First-principles data

## a-SiO2 with a surface OH coverage of 4.1 per nm², reaction O-H* + Ir(MeCp)(chd) → O-Ir(MeCp)(chd·H)* (Ir(MeCp)(chd) = (1,3-cyclohexadiene)(methylcyclopentadienyl)iridium) at a full inhibitor layer of (dimethylamino)trimethylsilane (bound by SiMe3(NMe2) + H* → SiC3H9* + C2H7N; 2.8 per nm²), 1.45 nm² cell, gas at 10 Pa
transition-state theory on r2SCAN+rVV10 results
remark: not checked against measurements; from a constrained structure, not a true saddle; one patch of a glass that a learned potential made; the final products' energy is unknown; the slab has a lower form; with estimated vibrations
log10(net TOF / s⁻¹) at 150 °C, without competing reactions: -60.1
log10(net TOF / s⁻¹) at 250 °C, without competing reactions: -49.0
log10(net TOF / s⁻¹) at 350 °C, without competing reactions: -41.4

## hydrogen-terminated silicon (110) surface with one H atom on each topmost Si, reaction MoOCl4 → MoOCl3* + Cl* (opening one of the surface's Si-Si bonds), 1.25 nm² cell, gas at 10 Pa
transition-state theory on optB88-vdW//r2SCAN+rVV10 results
remark: r2SCAN+rVV10 missed its lab check on sticking probabilities; a higher saddle may lie on the way; a spin crossing wasn't calculated; a structure isn't fully relaxed; an approximate top, which may be no true saddle; an electron probably moves on adsorption; its electronic state is in doubt; the path runs on past a lower product; the product can fall back, so it assumes a further step that takes 1 s
log10(net TOF / s⁻¹) at 150 °C, without competing reactions: -17.4
log10(net TOF / s⁻¹) at 250 °C, without competing reactions: -16.5
log10(net TOF / s⁻¹) at 350 °C, without competing reactions: -15.9
log10(net TOF / s⁻¹) at 450 °C, without competing reactions: -15.4

## clean Cu(111), reaction Ta(NtBu)(NMe2)3 → C10H26N4Ta* + H* (by C-H scission; Ta(NtBu)(NMe2)3 = (tert-butylimido)tris(dimethylamido)tantalum) at a full inhibitor layer of aniline (bound by aniline → C6H6N* + ½ H2; 5.4 per nm²), less one molecule per cell,, 1.48 nm² cell, gas at 10 Pa
transition-state theory on optB88-vdW//r2SCAN+rVV10 results
remark: not checked against measurements; a product has no bond to the surface, and might desorb; assumes that the H is carried off; with estimated vibrations
log10(net TOF / s⁻¹) at 150 °C, without competing reactions: -16.3
log10(net TOF / s⁻¹) at 250 °C, without competing reactions: -14.1
log10(net TOF / s⁻¹) at 350 °C, without competing reactions: -12.6

## bare Mo(110), reaction C9H13O3Si* + H2 → SiPh(OMe)3 + H* at a full inhibitor layer of trimethoxy(phenyl)silane (bound by SiPh(OMe)3 → SiC9H13O3* + ½ H2; 1.3 per nm²), 1.54 nm² cell, gas at 10 Pa
transition-state theory on rev-vdW-DF2//r2SCAN+rVV10 results
remark: r2SCAN+rVV10 missed its lab check on layers' densities and losses; a barrierless path may exist; the loss may only thin the layer
log10(net TOF / s⁻¹) at 150 °C, without competing reactions: -30.0
log10(net TOF / s⁻¹) at 250 °C, without competing reactions: -19.8
log10(net TOF / s⁻¹) at 350 °C, without competing reactions: -13.1
log10(net TOF / s⁻¹) at 450 °C, without competing reactions: -9.3

## TiN(111) covered by a full O layer sitting where the next N layer would be, one-third H-terminated, with the O-MoF5* formed by O-H* + MoF6 → O-MoF5* + HF, reaction MoF5* + H2 → MoHF4* + HF, 0.93 nm² cell, gas at 10 Pa
transition-state theory on r2SCAN+rVV10 results
remark: not checked against measurements
log10(net TOF / s⁻¹) at 150 °C, without competing reactions: -14.8
log10(net TOF / s⁻¹) at 250 °C, without competing reactions: -11.5
log10(net TOF / s⁻¹) at 350 °C, without competing reactions: -9.3
log10(net TOF / s⁻¹) at 450 °C, without competing reactions: -7.7

## a-HfO2 with a surface OH coverage of 6.7 per nm², reaction HfCl4 → HfCl3* + Cl* at a full inhibitor layer of butyltrihydroxysilane (bound by Si(nBu)(OH)3 + OH* → SiC4H11O3* + H2O; 4.2 per nm²), less one molecule per cell,, 1.19 nm² cell, gas at 10 Pa
transition-state theory on r2SCAN+rVV10 results
remark: not checked against measurements; from a constrained structure, not a true saddle; one patch of a glass that a learned potential made; other bonds change too; the inhibitors move aside, over an unknown barrier; the product can fall back, so it assumes a further step that takes 1 s; the reference layer relaxed to a lower form; the top may be a constrained point on the way into the layer; with estimated vibrations
log10(net TOF / s⁻¹) at 150 °C, without competing reactions: -1.4
log10(net TOF / s⁻¹) at 250 °C, without competing reactions: -1.1
log10(net TOF / s⁻¹) at 350 °C, without competing reactions: -1.3

## ruthenium (0001) with 100% of its fcc hollows filled by adsorbed H, reaction Ru(tmm)(CO)3 → Ru(tmm)(CO)2* + CO* (Ru(tmm)(CO)3 = tricarbonyl(trimethylenemethane)ruthenium), 1.01 nm² cell, gas at 10 Pa
transition-state theory on r2SCAN+rVV10 results
remark: this method missed its lab check on sticking probabilities; another reaction may be faster; the product can fall back, so it assumes a further step that takes 1 s
log10(net TOF / s⁻¹) at 150 °C, without competing reactions: -11.7
log10(net TOF / s⁻¹) at 250 °C, without competing reactions: -11.1
log10(net TOF / s⁻¹) at 350 °C, without competing reactions: -11.5
log10(net TOF / s⁻¹) at 450 °C, without competing reactions: -11.8

## clean W(110), reaction [C4H9S]* + Hf(MeCp)2Me2 → Me* + [C4H9S]Hf(MeCp)2Me (Hf(MeCp)2Me2 = dimethylbis(methylcyclopentadienyl)hafnium) at a full inhibitor layer of butanethiol (bound by BuSH → C4H9S* + ½ H2; 6.1 per nm²), less one molecule per cell,, 1.48 nm² cell, gas at 10 Pa
transition-state theory on optB88-vdW//r2SCAN+rVV10 results
remark: not checked against measurements; from a constrained structure, not a true saddle; the final products' energy is unknown; the reference layer relaxed to a lower form; with estimated vibrations
log10(net TOF / s⁻¹) at 150 °C, without competing reactions: -61.0
log10(net TOF / s⁻¹) at 250 °C, without competing reactions: -49.9
log10(net TOF / s⁻¹) at 350 °C, without competing reactions: -42.4

## bare TaN(100), cubic phase, distorted, reaction MoO2Cl2 → MoO2Cl* + Cl* at a full inhibitor layer of bis(dimethylamino)dimethylsilane (bound by SiMe2(NMe2)2 → SiC4H12N* + C2H6N*; 1.3 per nm²), 1.54 nm² cell, gas at 10 Pa
transition-state theory on r2SCAN+rVV10 results
remark: not checked against measurements; from a constrained structure, not a true saddle; its electronic state is in doubt; the ideal slab's distortion is peculiar to this cell; with estimated vibrations
log10(net TOF / s⁻¹) at 250 °C, without competing reactions: 4.2
log10(net TOF / s⁻¹) at 400 °C, without competing reactions: 4.2
log10(net TOF / s⁻¹) at 550 °C, without competing reactions: 4.1

## a-Al2O3 with a surface OH coverage of 7.2 per nm², reaction O-H* + Ru(C6H6)(chd) → O-Ru(C6H6)(chd·H)* (Ru(C6H6)(chd) = (benzene)(1,3-cyclohexadiene)ruthenium), 1.11 nm² cell, gas at 10 Pa
transition-state theory on optB88-vdW//r2SCAN+rVV10 results
remark: r2SCAN+rVV10 missed its lab check on sticking probabilities; a lower path may exist; includes a surface proton's move; one patch of a glass that a learned potential made; other bonds change too; the product can fall back, so it assumes a further step that takes 1 s; the slab has a lower form
log10(net TOF / s⁻¹) at 150 °C, without competing reactions: -1.1
log10(net TOF / s⁻¹) at 250 °C, without competing reactions: -3.8
log10(net TOF / s⁻¹) at 350 °C, without competing reactions: -5.6
log10(net TOF / s⁻¹) at 450 °C, without competing reactions: -7.0

## clean NiSi(010) (Pnma setting, b the shortest axis), reaction Ru(EtCp)2 → C14H17Ru* + H* (by C-H scission; Ru(EtCp)2 = bis(ethylcyclopentadienyl)ruthenium) at a full inhibitor layer of aniline (bound by aniline → C6H6N* + H*; 2.7 per nm²), less one molecule per cell,, 1.13 nm² cell, gas at 10 Pa
transition-state theory on optB88-vdW//r2SCAN+rVV10 results
remark: not checked against measurements; assumes that the H is carried off; crowded by its periodic images; the slab has a lower form; with estimated vibrations
log10(net TOF / s⁻¹) at 150 °C, without competing reactions: -2.2
log10(net TOF / s⁻¹) at 250 °C, without competing reactions: -0.1
log10(net TOF / s⁻¹) at 350 °C, without competing reactions: -0.3

## amorphous MoO3 with 4.1 OH/nm² (model of the native oxide on Mo), reaction MoCp2H2 → MoH(C5H5)2* + H* (MoCp2H2 = bis(cyclopentadienyl)dihydridomolybdenum), 1.46 nm² cell, gas at 10 Pa
transition-state theory on HSE06-D3(BJ)//r2SCAN+rVV10 results
remark: r2SCAN+rVV10 missed its lab check on sticking probabilities; one patch of a glass that a learned potential made; the path was followed in a higher electronic state; the product can fall back, so it assumes a further step that takes 1 s
log10(net TOF / s⁻¹) at 150 °C, without competing reactions: -16.5
log10(net TOF / s⁻¹) at 250 °C, without competing reactions: -13.3
log10(net TOF / s⁻¹) at 350 °C, without competing reactions: -11.2
log10(net TOF / s⁻¹) at 450 °C, without competing reactions: -9.7